K5AgI4 (space group I4/mmm) / r2SCAN+rVV10 / volume: 43 Å³/atom
rhombohedral Pt$_3$Te$_2$ (space group R32) / G₀W₀@r2SCAN / lifetime of electrons at 2 eV by G0W0: 10.1 fs / inelastic mean free path of electrons at 2 eV by G0W0: 4.8 nm / inelastic mean free path of electrons at 5 eV by G0W0: 1.4 nm / lifetime of holes at 2 eV by G0W0: 11.0 fs / inelastic mean free path of holes at 2 eV by G0W0: 2.4 nm